PBEsol on HSE06 bands+SOC predicts that tetragonal AlZn<sub>2</sub>PN<sub>4</sub> in I-4 has an electron mobility (directional average, 300 K) of 301.9 cm²/(V s), a μ<sub>e</sub>,ab (300 K) of 324.3 cm²/(V s) and an electron mobility μ<sub>e</sub> in the c direction at 300 K of 257.3 cm²/(V s).
PBEsol on HSE06 bands+SOC gives trigonal TiSi<sub>2</sub>C<sub>3</sub> in P3m1 (remark: doubtful) an electron mobility (directional average, 300 K) of 120.7 cm²/(V s), a μ<sub>e</sub>,ab (300 K) of 180.3 cm²/(V s), an electron mobility μ<sub>e</sub> in the c direction at 300 K of 1.516 cm²/(V s) and a mean electron mobility transverse to the applied stress at 300 K of 180.3 cm²/(V s).
PBEsol on HSE06 bands+SOC gives MgTe in F-43m (-2% biaxial strain in the (111) plane) an electron mobility (directional average, 300 K) of 434.9 cm²/(V s), a mean electron mobility in the plane of strain at 300 K of 419.3 cm²/(V s), an out-of-plane electron mobility at 300 K under in-plane strain of 466.0 cm²/(V s), a hole mobility μ<sub>h</sub> at 300 K (averaged over directions) of 61.24 cm²/(V s), an average hole mobility in the strained plane at 300 K of 81.21 cm²/(V s) and an out-of-plane hole mobility at 300 K (normal to the strain plane) of 21.31 cm²/(V s).
PBEsol on HSE06 bands+SOC predicts that BSe in R-3m (-1% biaxial strain in the (0001) plane) has an electron mobility (directional average, 300 K) of 535.4 cm²/(V s), a mean electron mobility in the plane of strain at 300 K of 583.7 cm²/(V s), an out-of-plane electron mobility at 300 K under in-plane strain of 438.8 cm²/(V s) and an average hole mobility in the strained plane at 300 K of 154.5 cm²/(V s).
PBEsol on HSE06 bands+SOC predicts that Ca2STe in P4/mmm has an electron mobility (directional average, 300 K) of 51.60 cm²/(V s), a μ<sub>e</sub>,ab (300 K) of 65.86 cm²/(V s) and an electron mobility μ<sub>e</sub> in the c direction at 300 K of 23.09 cm²/(V s).
PBEsol on HSE06 bands+SOC predicts that Nowotny–Juza ZnLiP (-3% biaxial strain in the (111) plane) has an electron mobility (directional average, 300 K) of 274.2 cm²/(V s), a mean electron mobility in the plane of strain at 300 K of 275.7 cm²/(V s), an out-of-plane electron mobility at 300 K under in-plane strain of 271.2 cm²/(V s), a hole mobility μ<sub>h</sub> at 300 K (averaged over directions) of 199.7 cm²/(V s), an average hole mobility in the strained plane at 300 K of 256.5 cm²/(V s) and an out-of-plane hole mobility at 300 K (normal to the strain plane) of 86.15 cm²/(V s). Experiment gives unstrained ZnLiP (F-43m) an electron mobility of 5.7 cm²/(V s) and a hole mobility of 25 cm²/(V s).
PBEsol on HSE06 bands+SOC gives wurtzite CdSe in P6<sub>3</sub>mc (at 1 GPa) an electron mobility (directional average, 300 K) of 724.8 cm²/(V s), a μ<sub>e</sub>,ab (300 K) of 721.5 cm²/(V s), an electron mobility μ<sub>e</sub> in the c direction at 300 K of 731.3 cm²/(V s), a hole mobility μ<sub>h</sub> at 300 K (averaged over directions) of 41.31 cm²/(V s), a hole drift mobility μ<sub>p</sub> (⊥ c, T = 300 K) of 44.57 cm²/(V s) and a hole mobility parallel to c at T = 300 K of 34.79 cm²/(V s). In experiments on CdSe (P63mc), the electron mobility is 650 cm²/(V s) (300 K, undoped) and the hole mobility is 75 cm²/(V s) (single crystal, 298 K, drift mobility, semi-insulating, vapour-grown, transient EBC time-of-flight). In experiments on CdSe (P63mc) at ambient pressure, the electron mobility is 650 cm²/(V s) (298 K) and the hole mobility is 50 cm²/(V s) (300 K). In experiments on CdSe (hexagonal (α), P63mc) at ambient pressure, the electron mobility is 650 cm²/(V s).
PBEsol on HSE06 bands+SOC gives rhombohedral Li<sub>2</sub>RbAs in R-3m an electron mobility (directional average, 300 K) of 127.0 cm²/(V s), a μ<sub>e</sub>,ab (300 K) of 112.1 cm²/(V s), an electron mobility μ<sub>e</sub> in the c direction at 300 K of 156.6 cm²/(V s), a hole mobility μ<sub>h</sub> at 300 K (averaged over directions) of 27.79 cm²/(V s), a hole drift mobility μ<sub>p</sub> (⊥ c, T = 300 K) of 39.82 cm²/(V s) and a hole mobility parallel to c at T = 300 K of 3.727 cm²/(V s).
PBEsol on HSE06 bands+SOC gives cubic InIrNbLi in F-43m an electron mobility (directional average, 300 K) of 257.1 cm²/(V s) and a hole mobility μ<sub>h</sub> at 300 K (averaged over directions) of 376.8 cm²/(V s).
PBEsol on HSE06 bands+SOC predicts that antifluorite SnCa<sub>2</sub> (+2% uniaxial strain along [001]) has an electron mobility (directional average, 300 K) of 139.8 cm²/(V s), a μ<sub>e</sub> along the stress axis at 300 K of 125.4 cm²/(V s), a mean electron mobility transverse to the applied stress at 300 K of 147.1 cm²/(V s), a hole mobility μ<sub>h</sub> at 300 K (averaged over directions) of 10.61 cm²/(V s), a hole mobility along the stress direction at 300 K of 4.810 cm²/(V s) and an average μ<sub>h</sub> normal to the stress axis at 300 K of 13.50 cm²/(V s).
PBEsol on HSE06 bands+SOC gives cubic PtZrGe in F-43m an electron mobility (directional average, 300 K) of 65.28 cm²/(V s), a mean electron mobility in the plane of strain at 300 K of 65.28 cm²/(V s), an out-of-plane electron mobility at 300 K under in-plane strain of 65.28 cm²/(V s), a hole mobility μ<sub>h</sub> at 300 K (averaged over directions) of 180.1 cm²/(V s), an average hole mobility in the strained plane at 300 K of 180.1 cm²/(V s) and an out-of-plane hole mobility at 300 K (normal to the strain plane) of 180.1 cm²/(V s).
PBEsol on HSE06 bands+SOC gives rhombohedral AlGaB<sub>2</sub>N<sub>4</sub> in R3m (-1% biaxial strain in the (0001) plane) an electron mobility (directional average, 300 K) of 248.5 cm²/(V s), a mean electron mobility in the plane of strain at 300 K of 214.3 cm²/(V s), an out-of-plane electron mobility at 300 K under in-plane strain of 316.9 cm²/(V s), a hole mobility μ<sub>h</sub> at 300 K (averaged over directions) of 30.77 cm²/(V s), an average hole mobility in the strained plane at 300 K of 45.29 cm²/(V s) and an out-of-plane hole mobility at 300 K (normal to the strain plane) of 1.730 cm²/(V s).
PBEsol on HSE06 bands+SOC predicts that trigonal Cd<sub>2</sub>CaO<sub>3</sub> in P-3m1 has an electron mobility (directional average, 300 K) of 272.4 cm²/(V s), a μ<sub>e</sub>,ab (300 K) of 276.1 cm²/(V s) and an electron mobility μ<sub>e</sub> in the c direction at 300 K of 265.0 cm²/(V s).
PBEsol on HSE06 bands+SOC predicts that monoclinic Se<sub>2</sub>S in C2 (-1.2% biaxial strain in the (010) plane) has an electron mobility (directional average, 300 K) of 37.93 cm²/(V s), a mean electron mobility in the plane of strain at 300 K of 43.81 cm²/(V s), an out-of-plane electron mobility at 300 K under in-plane strain of 26.17 cm²/(V s), a hole mobility μ<sub>h</sub> at 300 K (averaged over directions) of 51.10 cm²/(V s), an average hole mobility in the strained plane at 300 K of 68.66 cm²/(V s) and an out-of-plane hole mobility at 300 K (normal to the strain plane) of 15.98 cm²/(V s).
PBEsol on HSE06 bands+SOC gives MgZrIrIn in F-43m an electron mobility (directional average, 300 K) of 42.48 cm²/(V s) and a hole mobility μ<sub>h</sub> at 300 K (averaged over directions) of 92.93 cm²/(V s).
PBEsol on HSE06 bands+SOC predicts that rhombohedral AgBa<sub>2</sub>P in R3m has an electron mobility (directional average, 300 K) of 111.4 cm²/(V s), a μ<sub>e</sub>,ab (300 K) of 121.7 cm²/(V s) and an electron mobility μ<sub>e</sub> in the c direction at 300 K of 90.85 cm²/(V s).
PBEsol on HSE06 bands+SOC gives cubic InPtHfLi in F-43m an electron mobility (directional average, 300 K) of 36.18 cm²/(V s) and a hole mobility μ<sub>h</sub> at 300 K (averaged over directions) of 86.94 cm²/(V s).
PBEsol on HSE06 bands+SOC gives rhombohedral AuYS<sub>2</sub> in R-3m an electron mobility (directional average, 300 K) of 33.46 cm²/(V s), a μ<sub>e</sub>,ab (300 K) of 32.02 cm²/(V s), an electron mobility μ<sub>e</sub> in the c direction at 300 K of 36.35 cm²/(V s), a hole mobility μ<sub>h</sub> at 300 K (averaged over directions) of 69.22 cm²/(V s), a hole drift mobility μ<sub>p</sub> (⊥ c, T = 300 K) of 54.18 cm²/(V s) and a hole mobility parallel to c at T = 300 K of 99.30 cm²/(V s).
PBEsol on HSE06 bands+SOC predicts that trigonal AlBN<sub>2</sub> in P3m1 (+2.25% shear strain between [11-20] and [1-100]) has an electron mobility (directional average, 300 K) of 124.5 cm²/(V s).
PBEsol on HSE06 bands+SOC gives trigonal Hf<sub>2</sub>LiN<sub>3</sub> in P-3m1 an electron mobility (directional average, 300 K) of 86.70 cm²/(V s), a μ<sub>e</sub>,ab (300 K) of 87.13 cm²/(V s), an electron mobility μ<sub>e</sub> in the c direction at 300 K of 85.84 cm²/(V s), a hole mobility μ<sub>h</sub> at 300 K (averaged over directions) of 52.12 cm²/(V s), a hole drift mobility μ<sub>p</sub> (⊥ c, T = 300 K) of 58.58 cm²/(V s) and a hole mobility parallel to c at T = 300 K of 39.19 cm²/(V s).
PBEsol on HSE06 bands+SOC gives monoclinic Al<sub>3</sub>InN<sub>3</sub>P in Pm an electron mobility (directional average, 300 K) of 705.4 cm²/(V s), a mean electron mobility in the plane of strain at 300 K of 717.9 cm²/(V s), an out-of-plane electron mobility at 300 K under in-plane strain of 680.3 cm²/(V s), a hole mobility μ<sub>h</sub> at 300 K (averaged over directions) of 77.61 cm²/(V s), an average hole mobility in the strained plane at 300 K of 109.8 cm²/(V s) and an out-of-plane hole mobility at 300 K (normal to the strain plane) of 13.24 cm²/(V s).
PBEsol on HSE06 bands+SOC gives rhombohedral InS in R-3m (-3% biaxial strain in the (0001) plane) (remark: doubtful) an electron mobility (directional average, 300 K) of 398.5 cm²/(V s), a mean electron mobility in the plane of strain at 300 K of 349.5 cm²/(V s), an out-of-plane electron mobility at 300 K under in-plane strain of 496.5 cm²/(V s), a hole mobility μ<sub>h</sub> at 300 K (averaged over directions) of 45.16 cm²/(V s), an average hole mobility in the strained plane at 300 K of 9.301 cm²/(V s) and an out-of-plane hole mobility at 300 K (normal to the strain plane) of 116.9 cm²/(V s). Measurements on unstrained InS (orthorhombic, Pnnm) find an electron mobility of 50 cm²/(V s).
PBEsol on HSE06 bands+SOC predicts that rhombohedral GaInN<sub>2</sub> in R3m has an electron mobility (directional average, 300 K) of 3070 cm²/(V s), a μ<sub>e</sub>,ab (300 K) of 3020 cm²/(V s), an electron mobility μ<sub>e</sub> in the c direction at 300 K of 3169 cm²/(V s), a mean electron mobility in the plane of strain at 300 K of 3020 cm²/(V s), an out-of-plane electron mobility at 300 K under in-plane strain of 3169 cm²/(V s) and a hole mobility μ<sub>h</sub> at 300 K (averaged over directions) of 92.40 cm²/(V s).
PBEsol on HSE06 bands+SOC gives cubic RuTaLiSi in F-43m an electron mobility (directional average, 300 K) of 448.4 cm²/(V s) and a hole mobility μ<sub>h</sub> at 300 K (averaged over directions) of 159.1 cm²/(V s).
PBEsol on HSE06 bands+SOC predicts that tetragonal CdP<sub>2</sub> in I4<sub>1</sub>22 has an electron mobility (directional average, 300 K) of 206.4 cm²/(V s), a μ<sub>e</sub>,ab (300 K) of 105.4 cm²/(V s), an electron mobility μ<sub>e</sub> in the c direction at 300 K of 408.3 cm²/(V s), a hole mobility μ<sub>h</sub> at 300 K (averaged over directions) of 120.6 cm²/(V s), a hole drift mobility μ<sub>p</sub> (⊥ c, T = 300 K) of 97.17 cm²/(V s) and a hole mobility parallel to c at T = 300 K of 167.5 cm²/(V s).
PBEsol on HSE06 bands+SOC gives orthorhombic InMgLiO<sub>3</sub> in Imm2 an electron mobility (directional average, 300 K) of 150.9 cm²/(V s).
PBEsol on HSE06 bands+SOC predicts that rhombohedral TiSiC<sub>2</sub> in R3m (at 1.5 GPa) (remark: doubtful) has an electron mobility (directional average, 300 K) of 79.37 cm²/(V s), a μ<sub>e</sub>,ab (300 K) of 84.29 cm²/(V s) and an electron mobility μ<sub>e</sub> in the c direction at 300 K of 69.52 cm²/(V s).
PBEsol on HSE06 bands+SOC gives tetragonal Ag<sub>2</sub>MgGeS<sub>4</sub> in P-42m an electron mobility (directional average, 300 K) of 220.0 cm²/(V s), a μ<sub>e</sub>,ab (300 K) of 199.3 cm²/(V s), an electron mobility μ<sub>e</sub> in the c direction at 300 K of 261.5 cm²/(V s), a hole mobility μ<sub>h</sub> at 300 K (averaged over directions) of 13.40 cm²/(V s), a hole drift mobility μ<sub>p</sub> (⊥ c, T = 300 K) of 17.59 cm²/(V s) and a hole mobility parallel to c at T = 300 K of 5.032 cm²/(V s).
PBEsol on HSE06 bands+SOC predicts that wurtzite BeTe in P63mc (+2.4% biaxial strain in the (0001) plane) (remark: doubtful) has an electron mobility (directional average, 300 K) of 193.8 cm²/(V s), a mean electron mobility in the plane of strain at 300 K of 252.2 cm²/(V s), an out-of-plane electron mobility at 300 K under in-plane strain of 77.00 cm²/(V s), a hole mobility μ<sub>h</sub> at 300 K (averaged over directions) of 332.5 cm²/(V s), an average hole mobility in the strained plane at 300 K of 325.1 cm²/(V s) and an out-of-plane hole mobility at 300 K (normal to the strain plane) of 347.2 cm²/(V s). When unstrained BeTe (zincblende, F-43m) is measured, the hole mobility is 20 cm²/(V s) (298 K).
PBEsol on HSE06 bands+SOC predicts that BeGeP2 in I-42d has an electron mobility (directional average, 300 K) of 455.1 cm²/(V s), a μ<sub>e</sub>,ab (300 K) of 547.4 cm²/(V s), an electron mobility μ<sub>e</sub> in the c direction at 300 K of 270.6 cm²/(V s), a hole mobility μ<sub>h</sub> at 300 K (averaged over directions) of 381.8 cm²/(V s), a hole drift mobility μ<sub>p</sub> (⊥ c, T = 300 K) of 396.9 cm²/(V s) and a hole mobility parallel to c at T = 300 K of 351.6 cm²/(V s).
PBEsol on HSE06 bands+SOC predicts that hexagonal AgBa<sub>2</sub>LiP<sub>2</sub> in P-6m2 has an electron mobility (directional average, 300 K) of 49.57 cm²/(V s), a μ<sub>e</sub>,ab (300 K) of 63.98 cm²/(V s), an electron mobility μ<sub>e</sub> in the c direction at 300 K of 20.74 cm²/(V s), a hole mobility μ<sub>h</sub> at 300 K (averaged over directions) of 106.9 cm²/(V s), a hole drift mobility μ<sub>p</sub> (⊥ c, T = 300 K) of 144.4 cm²/(V s) and a hole mobility parallel to c at T = 300 K of 31.94 cm²/(V s).
PBEsol on HSE06 bands+SOC gives Al2BAs3 in I-4m2 (at 4 GPa) an electron mobility (directional average, 300 K) of 466.4 cm²/(V s), a μ<sub>e</sub>,ab (300 K) of 617.6 cm²/(V s), an electron mobility μ<sub>e</sub> in the c direction at 300 K of 164.0 cm²/(V s), a hole mobility μ<sub>h</sub> at 300 K (averaged over directions) of 736.0 cm²/(V s), a hole drift mobility μ<sub>p</sub> (⊥ c, T = 300 K) of 794.6 cm²/(V s) and a hole mobility parallel to c at T = 300 K of 618.7 cm²/(V s).